With r²SCAN, we obtain for Al3 Cu2 Ir1 (No. 65) (+3.6% isotropic strain within the (001) plane) an electronic DOS in a window of about ±0.2 eV centered on the Fermi energy of 0.271 states/eV per atom, an E(ε) − E(0) of 20.96 meV per atom and a mean biaxial stress (tension positive) of 7.147 GPa.
Calculations on As4S3Te3 (C2/m) (on the lattice of Sb4S3Te3) with LDA yield an electronic DOS in a window of about ±0.2 eV centered on the Fermi energy of 0.066 states/eV per atom.
Calculations on B33 HfPt (No. 63) with rSCAN yield an electronic DOS in a window of about ±0.2 eV centered on the Fermi energy of 0.435 states/eV per atom and an average Fermi velocity of 4.437 10⁵ m/s.
Calculations on Ge2 Si1 Sn3 (No. 156) with PBE yield an electronic DOS in a window of about ±0.2 eV centered on the Fermi energy of 0.142 states/eV per atom.
With WC, we obtain for NiCu2Al (F-43m) (at 6 GPa) an electronic DOS in a window of about ±0.2 eV centered on the Fermi energy of 0.386 states/eV per atom and an average Fermi velocity of 8.276 10⁵ m/s.
Calculations on a sheet of SnBiAuTe4 with PW91 yield an electronic DOS in a window of about ±0.2 eV centered on the Fermi energy of 0.696 states/eV per atom.
Calculations on Ge1 Sb2 Se1 Te3 (No. 160) (-0.8% isotropic strain within the (0001) plane) with rev-vdW-DF2 (remark: doubtful) yield an electronic DOS in a window of about ±0.2 eV centered on the Fermi energy of 0.242 states/eV per atom.
Calculations on Ge6 Ni2 Ru1 (No. 164) with PBEsol (remark: doubtful) yield an electronic DOS in a window of about ±0.2 eV centered on the Fermi energy of 0.411 states/eV per atom.
Calculations on Ru5Ni3 (Pmm2) (-3.6% biaxial strain in the (001) plane) with AM05 yield an electronic DOS in a window of about ±0.2 eV centered on the Fermi energy of 1.134 states/eV per atom.
Calculations on S3 Se1 V1 W1 (No. 156) (+3% strain applied along the [11-20] axis) with PBE+D3(BJ) yield an electronic DOS in a window of about ±0.2 eV centered on the Fermi energy of 0.244 states/eV per atom, a near-EF spin polarization of -36.95 %, a highest spin magnetic moment among all atomic sites of 0.670 μ_B, an E(ε) − E(0) of 8.774 meV per atom and an applied uniaxial stress (σ > 0 for tension) of 5.134 GPa.
Calculations on Bi1 S4 V1 (No. 10) (+3% isotropic strain within the (100) plane) with PBE+D3(BJ) yield an electronic DOS in a window of about ±0.2 eV centered on the Fermi energy of 0.408 states/eV per atom, a near-EF spin polarization of 50.15 %, a highest spin magnetic moment among all atomic sites of 0.367 μ_B, an E(ε) − E(0) of 15.30 meV per atom and a mean biaxial stress (tension positive) of 3.971 GPa.
Calculations on a sheet of TaMoS4 (+4.5% biaxial strain in its plane) with PBEsol yield an electronic DOS in a window of about ±0.2 eV centered on the Fermi energy of 0.397 states/eV per atom.
With r²SCAN, we obtain for C1 Nb1 Si1 Ti1 (No. 123) (under an applied pressure of 4.5 GPa) an electronic DOS in a window of about ±0.2 eV centered on the Fermi energy of 0.416 states/eV per atom and an average Fermi velocity of 5.309 10⁵ m/s.
With vdW-DF2, we obtain for Br2 P2 Tl1 V1 (No. 187) (in the unit cell of InVP2Br2) an electronic DOS in a window of about ±0.2 eV centered on the Fermi energy of 0.484 states/eV per atom.
Calculations on ThCr2Si2-type BaRu2As2 (No. 139) ((001) in-plane biaxial strain of -2.25%, no out-of-plane cell relaxation) with PBE yield an electronic DOS in a window of about ±0.2 eV centered on the Fermi energy of 0.411 states/eV per atom, an E(ε) − E(0) of 16.70 meV per atom and a mean biaxial stress (tension positive) of -5.568 GPa.
With revTPSS, we obtain for SnSiGe2 (R3m) (+1.6% uniaxial strain along [0001], other dimensions held) an electronic DOS in a window of about ±0.2 eV centered on the Fermi energy of 0.058 states/eV per atom, an E(ε) − E(0) of 2.568 meV per atom and an applied uniaxial stress (σ > 0 for tension) of 1.996 GPa.
Calculations on HfZrCu (I4mm) with r²SCAN yield an electronic DOS in a window of about ±0.2 eV centered on the Fermi energy of 0.500 states/eV per atom and an average Fermi velocity of 3.957 10⁵ m/s.
Calculations on Ga2 S1 Te1 (No. 123) with LDA+SOC (remark: doubtful) yield an electronic DOS in a window of about ±0.2 eV centered on the Fermi energy of 0.400 states/eV per atom and an average Fermi velocity of 6.510 10⁵ m/s.
With optB88-vdW, we obtain for Ge2 In1 Sc1 Te5 (No. 156) an electronic DOS in a window of about ±0.2 eV centered on the Fermi energy of 0.408 states/eV per atom.
Calculations on W2Rh2C (R-3m) (-1.5% biaxial strain in the (0001) plane) with PBEsol yield an electronic DOS in a window of about ±0.2 eV centered on the Fermi energy of 0.717 states/eV per atom, an E(ε) − E(0) of 9.379 meV per atom and a mean biaxial stress (tension positive) of -8.233 GPa.
Calculations on N3 Nb1 Ti1 Zr1 (No. 44) (-1.5% strain applied along the [100] axis) with r²SCAN yield an electronic DOS in a window of about ±0.2 eV centered on the Fermi energy of 0.391 states/eV per atom.
With LDA+SOC, we obtain for Mo1 S4 Zr1 (No. 187) (+1.5% strain applied along the [11-20] axis) (remark: doubtful) an electronic DOS in a window of about ±0.2 eV centered on the Fermi energy of 0.185 states/eV per atom.
With r²SCAN, we obtain for La1 O6 V2 Y1 (No. 164) (FM state) an electronic DOS in a window of about ±0.2 eV centered on the Fermi energy of 0.349 states/eV per atom, a near-EF spin polarization of 99.97 % and a highest spin magnetic moment among all atomic sites of 1.863 μ_B.
Calculations on In2PSb (P3m1) (on the lattice of In2AsSb) with WC (remark: doubtful) yield an electronic DOS in a window of about ±0.2 eV centered on the Fermi energy of 0.063 states/eV per atom.
With MS2, we obtain for As1 Ga1 In1 N1 (No. 160) an electronic DOS in a window of about ±0.2 eV centered on the Fermi energy of 0.318 states/eV per atom.
Calculations on Cu1 Ru2 (No. 123) with PBE yield an electronic DOS in a window of about ±0.2 eV centered on the Fermi energy of 1.567 states/eV per atom.
Calculations on N2 Ta1 Ti1 (No. 123) with PBE yield an electronic DOS in a window of about ±0.2 eV centered on the Fermi energy of 0.447 states/eV per atom.
With PBEsol, we obtain for Na6ZnCd2 (C2/m) an electronic DOS in a window of about ±0.2 eV centered on the Fermi energy of 0.485 states/eV per atom.
With r²SCAN, we obtain for In5 P1 Sb4 (No. 160) (-2.25% strain applied along the [0001] axis) (remark: doubtful) an electronic DOS in a window of about ±0.2 eV centered on the Fermi energy of 0.035 states/eV per atom.
Calculations on Fe2P-type CoNiP with PBEsol (remark: doubtful) yield an electronic DOS in a window of about ±0.2 eV centered on the Fermi energy of 0.552 states/eV per atom.
Calculations on C2 N1 Ti2 V1 (No. 164) with TPSS yield an electronic DOS in a window of about ±0.2 eV centered on the Fermi energy of 0.300 states/eV per atom.
With r2SCAN+D3(BJ), we obtain for Ge7C (Amm2) an electronic DOS in a window of about ±0.2 eV centered on the Fermi energy of 0.095 states/eV per atom.